Simulation summary

Task: estimate the RPBE result for W self-diffusion along the Σ19 (116)[1-10] symmetric tilt grain boundary in bcc W (remark: the same calculation in r2SCAN missed its lab check; may depend on the cell's width).
Answer: Em of the W self-interstitial along [33-1] 2.81 eV